- TiZrSi [I4/mmm], (001) facet, 7.3-Å-thick slab: PBEsol work function Φ 3.3 eV
- ZnMo₂Ti₃, (101)-oriented film, ~9 Å thick ({310} of the parent cubic lattice), outermost Ti replaced by Nb: PBEsol work function Φ 3.7 eV
- BiMnO₄ [Cmmm], (010) facet, 6.7-Å-thick slab: r2SCAN work function Φ 6.5 eV
- TbB₆ [Pm3̄m], (111) facet, 9.4-Å-thick slab: optPBE-vdW work function Φ 4.8 eV [observed: TbB6 (Pm-3m): work function = 3.26 eV (thermionic)]
- PdTa₅ [Cmmm], (010) facet, 20.2-Å-thick slab: optB88-vdW work function Φ 4.3 eV
- WRu5 [P-62m], (10-10) surface, 4.1 Å film: HSE06 work function Φ 4.4 eV
- CuAg₂Au₅ [I4/mmm], (100) facet, 10.0-Å-thick slab: HISS work function Φ 4.7 eV
- Al₂ZnAu₂ [Pmmn], (100) facet, 10.7-Å-thick slab: LDA work function Φ 4.8 eV
- Co₃Nb₂Ge [P6₃/mmc], (101̄0) facet, 4.2-Å-thick slab: PBEsol work function Φ 4.2 eV
- Al₃Cu₂Ni₂ [R3m], (112̄0) facet, 5.4-Å-thick slab: r2SCAN+rVV10 work function Φ 4.4 eV
- Pd2Ni6N, (111) film, about 8 Å thick (on the ordered crystal's own axes), with Cu for the outermost Ni: LDA (remark: doubtful) work function Φ 5.4 eV
- Ga₂PdRhLa [P4/nmm], (100) facet, 6.5-Å-thick slab: r2SCAN work function Φ 3.8 eV
- SrNiSi2, (11-20) film, about 10 Å thick (on the ordered crystal's own axes), with Ir for the outermost Ni: vdW-DF2 work function Φ 3.2 eV
- InCuNi₂ [I4̄m2], (100) facet, 3.7-Å-thick slab: PBEsol work function Φ 4.4 eV
- LaY4Al2 [R-3m], (10-11) surface, 13.5 Å film: HSE06 work function Φ 3.1 eV
- TiMo3 [Cmmm], (010) surface, 6.7 Å film: HSE06 work function Φ 4.7 eV
- Sc₃Sb₂Te, (010)-oriented film, t_film ≈ 12 Å, surface ∥ parent {110}_cubic: SOGGA work function Φ 4.0 eV
- CrTiAs [P6̄2m], (101̄0) facet, 11.4-Å-thick slab: PBEsol work function Φ 4.2 eV
- Al₃CuPt₄ [Fmmm], (100) facet, 5.9-Å-thick slab: r2SCAN work function Φ 4.8 eV
- Al₄Ga₂La [Cmmm], (100) facet, 6.3-Å-thick slab: PBEsol work function Φ 4.0 eV
- ZnIr₃Ru₂ [P4/mmm], (110) facet, 5.7-Å-thick slab: HSEsol work function Φ 5.1 eV
- VTi₂CN₂ [I4/mmm], (110) facet, 8.3-Å-thick slab: LDA work function Φ 3.8 eV
- Ni₂Pt₂CoSi₄, (112̄0)-oriented film, roughly 8 Å in thickness, outermost Co sites occupied by Ru: PBEsol work function Φ 5.0 eV
- AlZnAuSc, (110)-oriented film, roughly 9 Å in thickness, outermost Zn sites occupied by Cd: WC work function Φ 3.9 eV